Computed values

reaction AlCl₃* → AlCl₂* + Cl* on Al/Rh-terminated RhAl(110) precovered with 5.9 Cl per nm², 1.01 nm² cell by r2SCAN+rVV10//rev-vdW-DF2 (remark: the same calculation in rev-vdW-DF2 missed its lab check on clean surfaces' barriers; the saddle has no imaginary mode on a rigid slab; the layer rearranges into a higher form than its reference, and a lower one may exist; any barrier to entering the layer is left out) → E_TS relative to the gas-phase reactant -0.59 eV
amorphous HfO2 with 6.7 OH per nm², C atom (in C9H17N2Zr; bonded to 3 H and N; C-N 1.47 Å) of the adsorbed product of the step O-H* + ZrCp(NMe2)3 → O-Zr(C5H5)(NMe2)2* + HNMe2, coverage 0.84 per nm² by PBEsol ΔSCF on r2SCAN+rVV10 geometries (remark: its lab check passed, but had no case like this; one small patch, and a learned potential made the glass; the product may have lower forms) → C 1s core ionization energy (relative to the vacuum level of the surface with no adsorbate, calibrated using one experimental peak) 289.98 eV
ordered Hf₀.₅Zr₀.₅O₂ (Pc, no. 7), magnesium substitutional on hafnium complexed with a missing oxygen atom, polar orthorhombic phase, Hf and Zr in alternate (001) planes, charge -1, spin 1/2, on the O site with 2 Hf and 1 Zr at a mean 2.11 Å, about C1 symmetry, nucleus: O with 1 Hf at 2.07 Å and 2 Zr at 2.07 to 2.17 Å, 4.21 Å from the atom with the most spin by DD-PBE0 on HSE06 geometries → ¹⁷O A_iso -13.3 MHz, A_dip(¹⁷O) (A∥ = A_iso + 2A_dip) -1.82 MHz, quadrupolar coupling constant χ of oxygen-17 -1.20 MHz, net unpaired spin inside the atomic Voronoi polyhedron 0.028 electrons
Fe_2/SiO₂(101) (α-cristobalite, 2.4 OSiMe3 nm⁻², 2.4 OH nm⁻²), unreacted with the surface by r2SCAN+rVV10 (remark: this method missed its lab check; may include a change of the surface itself; an atom lies within the surface; rests on an intact structure that is metastable against reacting with the surface; the flat form isn't level) → energy of the non-flat (heaped or upright) geometry referenced to the flat-lying geometry 0.08 eV
bulk ZrF4 (C2/c), etch reaction ZrF4(s) + en(g) → ZrF4(en)(g) (en = ethylenediamine) by RPBE//r2SCAN+rVV10 (remark: only r2SCAN+rVV10 has a lab check's verdict) → net reaction energy per atom removed -0.72 eV
adsorbate-free Ir(111), band of the C-C stretch of CH3 bonded to C (2 modes per cell) at the reacting site before the step ZnEt* → Zn* + Et* (earlier: ZnEt2 dissociates at its bond to Et), 1.0 nm² cell by r2SCAN+rVV10 (remark: not checked against measurements; noisy force constants) → I_IR per cell (E ⊥ surface) 6.0 km/mol
monoclinic gallium oxide, fluorine substitutional on oxygen complexed with an iron substitutional on gallium, in its lowest form at each charge by hybrid DFT (HSE06) (remark: the pair may not be bound; the supercell may bias an open shell's anisotropy; not checked against measurements) → P_min (q = +2, E_F at VBM), lowest principal value of the elastic dipole tensor P_ij (P > 0 for expansion) -2.6 eV, intermediate principal value of the elastic dipole tensor (positive = expansive) for charge state +2, Fermi level at the VBM 1.1 eV, largest principal value of the elastic dipole tensor in charge state +2 with the Fermi level at the VBM (positive for lattice expansion) 6.6 eV
hydroxyl-terminated hexagonal La₂O₃(0001) with a surface OH density of 10.0 nm⁻², surface O atom (bonded to H and 2 La; donating an H bond to O; 0.1 Å above the adsorbate-free surface's top heavy atom) beside the adsorbed product of the step O-Zr(NEtMe)3* + H2O → O-Zr(NEtMe)2(OH)* + HNEtMe (earlier: Zr(NEtMe)4 binds at O-H and loses NEtMe as HNEtMe), coverage 0.83 per nm² by r2SCAN on r2SCAN+rVV10 geometries (remark: one of several forms of this termination; the surface is metastable, as it has a lower form; the product may have lower forms; a little less sure, as it converged slowly) → final-state Bader charge of O, including the core-hole charge -0.84 e
non-crystalline Ga-Zn oxide of metal composition Ga:Zn = 2:1, Ga atom (neighbours O at 1.83, 1.84 and 1.91 Å; H at 1.64 Å; nearest metal Zn at 3.16 Å; 1.64 Å from the defect) at interstitial H (charge -1; as H on metal; nearest metals Ga at 1.6 Å, Zn at 1.8 Å, Zn at 3.0 Å, Ga at 3.4 Å and Ga at 3.4 Å) by LAK ΔSCF on r2SCAN geometries (remark: not checked against measurements; a learned potential made the glass; usually not the lowest form at this charge; without the cell's charged background, about 0.2 eV higher per unit of positive charge) → Ga 2p chemical shift in binding energy, referenced to the average of all Ga sites in the defect-free film -0.46 eV
dissociation of adsorbed Si₂H₆ into adsorbed SiH₃SiH₂ and H on Br-precovered Mo(110) (3.6 Br atoms per nm²), 1.12 nm² cell by harmonic transition-state theory on r2SCAN+rVV10//rev-vdW-DF2 (remark: the same calculation in rev-vdW-DF2 missed its lab check on clean surfaces' barriers; may be too fast, as any rise to the separated fragments isn't counted; a reactant or product has no intact minimum; further bonds break past the saddle) → log10(s_r) at 300 °C, with s_r the reactive sticking coefficient without blocking by the layer 0.0
clean Si₀.₅Ge₀.₅(100)-p(2×2) with buckled dimers, surface Si atom (bonded to 2 Ge and Si, and to Mo of the adsorbate; 0.5 Å below the adsorbate-free surface's top heavy atom) beside reacted Mo(CO)6 (split into C5MoO5 (on Ge and Si) and CO (on Si)), coverage 0.82 per nm² by PBEsol ΔSCF on r2SCAN+rVV10 geometries (remark: its lab check passed, but had no case like this; one random arrangement of the alloy; other products may be lower) → Si 2p3/2 core ionization energy (relative to the vacuum level of the surface with no adsorbate, calibrated using one experimental peak) 104.13 eV, ΔE_B(Si 2p3/2) relative to the substrate line -0.16 eV
amorphous multicomponent oxide with In, Ga and Zn cations in a mole ratio of 1:1:4, In atom (bonded to 6 O; 3.89 Å from the defect) at an O vacancy holding two H (charge 0; as two H on metals; the missing O was bonded to 2 In and 2 Zn; nearest metals In at 2.0 Å, Zn at 2.1 Å, Zn at 2.2 Å, In at 2.9 Å and Ga at 3.1 Å) by LAK on r2SCAN geometries (remark: such values missed their lab check, which had only other elements; a learned potential made the glass) → QCC C_Q for In-115 168 MHz
wurtzite aluminum nitride (P6₃mc, no. 186), osmium substitutional on aluminum, charge -2, spin 3/2, about C3v symmetry, nucleus: Os with 4 N at 2.10 to 2.21 Å, part of the defect and with the most spin by hybrid DFT (HSE06) (remark: transition-metal guests' couplings missed their lab check; much of the isotropic part may be the PAW potential's error; the PAW potential made test molecules' isotropic parts too large; the orbital term is left out, and may be large; the isotropic part lacks core polarization; in a test radical the isotropic part was over 25% off the all-electron value) → ¹⁸⁹Os HFC constant a_iso -15.9 MHz
reaction of HF₂⁻ with the SiGe oxide model cluster Ge(OH)₃-OSiH₃ in water that breaks the Ge–O bond, 1 further explicit water, etchant at 1 mol/L, associative path by ωB97M-V/C-PCM//B3LYP-D4 (remark: this method missed its lab check; the change with temperature is unreliable; with so few waters the barrier may be far off) → log10 of the Eyring rate constant per bond (s⁻¹) at 80 °C and 1 M etchant 8.4
Ge(001) surface with a 2×1 surface unit cell and Cl termination, reaction Si2H6(g) + Cl* → SiH3* + SiH3Cl(g) (exchange with a surface group; the two bonds swap partners) at a surface Sn atom next to Ge, 2.56 nm² cell by rev-vdW-DF2//r2SCAN+rVV10 (remark: not checked against measurements) → adsorption energy of the reactant before it reacts (negative values mean binding) -0.28 eV, energy of reaction between isolated reactants and isolated products -0.68 eV, reaction energy from separated reactants to adsorbed products, before desorption -0.69 eV, E_des of the gaseous product 0.01 eV
ZrSiO4 (I41/amd), interstitial Be, in the lowest form on its migration path by hybrid DFT (HSE06) (remark: not checked against measurements) → P_min (q = +2, E_F at VBM), lowest principal value of the elastic dipole tensor P_ij (P > 0 for expansion) 2.9 eV, intermediate principal value of the elastic dipole tensor (positive = expansive) for charge state +2, Fermi level at the VBM 6.3 eV, largest principal value of the elastic dipole tensor in charge state +2 with the Fermi level at the VBM (positive for lattice expansion) 6.6 eV
In dangling bond (backed by two As and two O) with added F near the interface of Al2O3 on In-terminated InAs(001), 1.0 Å into the InAs from interface 1, the upper cation-terminated (001) face of InAs against Al2O3 by hybrid DFT (HSE06) (remark: one site in one model; the passivant also bonds to other atoms) → total spin moment in charge state 0 0.00 μB, shortest bond length of the F atom, to Al, charge state 0 1.878 angstrom, atomic charge of F in the intrinsic atomic orbital basis, charge state 0 -0.54 e
(110) surface of diamond covered with hydrogen except at the reaction site, reaction H(g) + NH2* → NH* + H2(g) (abstraction by a radical) at a surface C atom, a neighbouring C bears H, 1.07 nm² cell by r2SCAN+rVV10 (remark: not checked against measurements) → adsorption energy of the reactant before it reacts (negative values mean binding) -0.19 eV, energy of reaction between isolated reactants and isolated products -0.55 eV, reaction energy from separated reactants to adsorbed products, before desorption -0.61 eV, E_des of the gaseous product 0.06 eV
reaction Al(dmap)Cl* → AlCl* + dmap* on Al/Cu-terminated η2-CuAl(001) (axes b < c < a), dmap: 1-dimethylamino-2-propoxide by harmonic transition-state theory on rev-vdW-DF2 (remark: this method missed its lab check on barriers; DFT didn't follow the whole path) → log10(k_1/s⁻¹), forward step, T = 200 °C -0.9, log10(k_1/s⁻¹), forward step, T = 300 °C 1.5, log10(k_1/s⁻¹), forward step, T = 400 °C 3.2, common logarithm of the rate constant of the back reaction in s⁻¹ per site, at 300 °C and unit coverages 5.9
one Zr atom on suspended single-layer 1H-TaS₂ with one O substituting for S on the upper side by RPBE on rev-vdW-DF2 geometries (remark: not checked against measurements) → energy barrier for penetration through the sheet from above, measured from the landing site 3.09 eV, permeation barrier through the sheet from the lower side, relative to the adsorption site where the atom lands 2.70 eV
heavily sulfur-doped 3C-SiC (F-43m, doping concentration 1.5×10²¹ cm⁻³, 3.12% C-site substitution), periodic array of neutral dopants, at the undoped r2SCAN lattice, no spin-orbit coupling by DFT (r2SCAN) (remark: not checked against measurements) → Fermi energy measured from the bottom of the conduction band for rigid filling of the undoped host bands with as many electrons 0.960 eV, rigid-band density of states at the Fermi level of the undoped host at the same electron concentration 5.6e+21 per eV per cm³
wurtzite Al₀.₆₇Sc₀.₃₃N with 2.08% Hf on the cation sublattice and 2.08% C on the anion sublattice, stress-free, one quasi-random Al31Sc16HfCN47 cell, lowest unconstrained path found for polarization reversal in 48 formula units by DFT (r2SCAN) (remark: not checked against measurements) → polarization reversal barrier 64.7 meV per formula unit
ZnInGaO₄ (indium gallium zinc oxide) (R3m, no. 160), aluminum substitutional on gallium, ordered model, neutral, 1e20 defects/cm³ by PBEsol (partly with r2SCAN force constants) + T-matrix and Boltzmann transport (remark: the same calculation in r2SCAN missed its lab check; the real, disordered material conducts heat much less well) → average defect scattering rate of 3 THz phonons from the force-constant difference alone 3.1 ns⁻¹
a single In adatom on Ta(100) by r2SCAN+rVV10 → shortest distance to an Ta atom at the most stable adsorption site 2.91 angstrom, adatom z coordinate at its ground-state site, with the clean surface's topmost atom at z = 0 1.72 angstrom, q_Bader at the most stable adsorption site -0.56 e, absolute Hirshfeld spin moment of the adatom at its most stable site 0.00 μB